First-principles data

When C3H8N10O4 (space group P-1) is calculated with r²SCAN+rVV10, the shear modulus is 7.3 GPa, the modulus of elasticity in tension is 19.1 GPa, the ν is 0.31, the density is 1.81 g cm⁻³, the inverse volume compressibility is 13.3 GPa and the A^U is 4.8.